First-principles data

crystal, space group, case, theory, remark, result
ordered LiTa0.5Nb0.5O3, "Imm2, orthorhombic", -, DFT-HSE06, -, computed band gap 4.13 eV
PdCoSrO6, "P-31m, trigonal", uniaxially strained by -1% along [0001], optPBE-vdW, "doubtful: a missing or small moment may come from starting with too little spin, or none", magnetic moment 0.22 μB per atom